Computed values

Calculations on rhombohedral KBa3Ir6O19 (space group R3, No. 146) with r2SCAN yield a calculated density of 7.56 g/cm3, an energy above the lowest-energy combination of other phases of 13 meV atom⁻¹, an atomisation energy per atom of 5.01 eV/atom and a density of states at the Fermi level of 0.21 per eV per atom.
With r2SCAN, we obtain for monoclinic Al2Si2O7 (space group C2/m, No. 12) a calculated density of 3.43 g/cm3 and an atomisation energy per atom of 6.39 eV/atom. When Al2Si2O7 (metakaolinite) is measured, the density is 2.6 g/cm³ (298 K).
With MS2, we obtain for cubic LuIn3 (space group Pm-3m, No. 221) a calculated density of 9.30 g/cm3 and a density of states at the Fermi level of 0.49 per eV per atom.
Calculations on monoclinic KBa2NbO4(O2) (space group C2/c, No. 15) with r2SCAN yield a calculated density of 4.38 g/cm3 and an atomisation energy per atom of 5.43 eV/atom.
Calculations on monoclinic LiCd2Al5Te10 (space group C2, No. 5) with r2SCAN+rVV10 yield a calculated density of 4.81 g/cm3, an energy above the lowest-energy combination of other phases of 24 meV atom⁻¹ and an atomisation energy per atom of 3.26 eV/atom.
Calculations on rhombohedral BaIn2Se2 (space group R-3m, No. 166) with r2SCAN+rVV10 yield a calculated density of 5.60 g/cm3, an energy above the lowest-energy combination of other phases of 74 meV atom⁻¹ and an atomisation energy per atom of 3.74 eV/atom.
With r2SCAN, we obtain for Li2WO4·H2O (space group Pna21) a calculated density of 3.66 g/cm3, an energy above the lowest-energy combination of other phases of 26 meV atom⁻¹ and an atomisation energy per atom of 4.98 eV/atom.
With r2SCAN, we obtain for tetragonal CsTa12W14Sb4 (space group P4/mmm, No. 123) a calculated density of 14.49 g/cm3, an energy above the lowest-energy combination of other phases of 38 meV atom⁻¹, an atomisation energy per atom of 7.16 eV/atom and a density of states at the Fermi level of 0.35 per eV per atom.